With LAK on r2SCAN geometries, we obtain for an O atom (bonded to 2 In and 1 Ga at 1.85 to 2.13 Å) in InGaZnO4 in the amorphous state (defect-free, quenched sample 7) (remark: such values missed their lab check; a learned potential made the glass) a ¹⁷O quadrupolar coupling constant C_Q of 4.75 MHz.